amorphous In-Ga oxide (In:Ga = 3:1), O atom (bonded to 2 In and 1 Ga at 1.81 to 2.09 Å), defect-free, quenched sample 1 / HSE06 on r2SCAN geometries (remark: such values missed their lab check; a learned potential made the glass) / electric quadrupole coupling constant C_Q of the O-17 nucleus 5.90 MHz
bare m-HfO₂(-111) surface, ordered monolayer of the carboxylic acid C3H6O2 (R-COOH → RCOO* + H*, R = ethyl, H* on a surface anion), 2.29 molecules/nm², 1 per cell / r2SCAN+rVV10 on rev-vdW-DF2 geometries (remark: this kind of calculation missed its lab check; such changes were mostly too negative) / change in work function after coating, taken as the vacuum-level step with band bending neglected -1.43 eV
dissociative electron attachment to gas-phase ReH yielding H⁻ and Re / B2GP-PLYP-D3(BJ)//ωB97X-D3(BJ) (remark: not checked against measurements) / thermochemical threshold at 0 K 1.53 eV
SiO2 on Si(001), O atom (bonded to 2 Si at 1.62 Å with an angle of 132°; 3.8 Å from the defect's centre; 3.0 Å into the amorphous SiO2 from the interface) at a Si dangling bond (backed by three Si, a model of the Pb1 centre) with added Cl (charge 0; at the interface) in a stack / r2SCAN ΔSCF on HSE06 geometries (remark: atoms' shifts narrowly missed their lab check; one small model of the interface) / O 1s chemical shift from the average binding energy in the bulk-like region of the amorphous SiO₂ in the absence of the defect -0.35 eV
the aqueous cleavage of the Si-N bond of Si(OH)3-N(SiH3)2 (a cluster model of silicon nitride) by water (helped by NH4⁺), 3 further explicit waters, etchant at 1 mol/L, associative path / PBE0-D3(BJ)/SMD//B3LYP-D4 (remark: this method missed its lab check; the change with temperature is unreliable; ωB97M-V's Si-N barriers are far below those from measured etch rates) / common logarithm of the transition-state theory (TST) rate per bond per second in 1 molar etchant at 80 °C -3.4
GaN(10-10)-supported Ag_3 cluster (bare support), energetically preferred flat adsorption geometry / r2SCAN+rVV10 / closest Ag···Ag contact within the cluster 2.68 Å / distance to the nearest surface N atom 2.27 Å / net Bader charge of the cluster 0.30 e / total Hirshfeld spin moment of the cluster 0.5 μB / adhesion energy from a single-point free-cluster reference at the supported geometry (positive if bound) 3.97 eV
InGaZnO₄ quenched into the amorphous state at 3 K ps⁻¹, In atom (neighbours O at 2.11, 2.16, 2.17 and 2.25 Å; nearest metal Zn at 2.90 Å; 4.98 Å from the defect) with the most spin in its sphere at an O vacancy holding one H (charge 0; as H on metal; the missing O was bonded to 1 In, 1 Ga and 1 Zn; nearest metals Zn at 1.7 Å, In at 2.0 Å, Ga at 2.4 Å, Ga at 3.4 Å and Ga at 3.6 Å) / HSE06 on r2SCAN geometries (remark: not checked against measurements; a learned potential made the glass; this method's Ga and In couplings were 30 to 70% too small in two measured radicals; the isotropic part lacks core polarization; this form is never the stable one in HSE06) / A_iso(¹¹⁵In) 2475 MHz / principal hyperfine parameter Aii of ¹¹⁵In (smallest in magnitude) 2403 MHz / principal ¹¹⁵In hyperfine coupling constant of intermediate magnitude 2408 MHz / principal value of A(¹¹⁵In) with the largest magnitude 2616 MHz
MoO(NH₃)(OH)* → MoO₂(NH₃)* + H* on the Mo/N-terminated β-Mo₂N(001) surface / harmonic transition-state theory on rev-vdW-DF2 (remark: this method missed its lab check on barriers) / log₁₀ of the forward rate constant kf (s⁻¹) at 200 °C 6.5 / log₁₀ of the forward rate constant kf (s⁻¹) at 300 °C 7.6 / log₁₀ of the forward rate constant kf (s⁻¹) at 400 °C 8.4 / log10 of the reverse rate constant in s⁻¹ at 300 °C, per site at unit coverages 0.9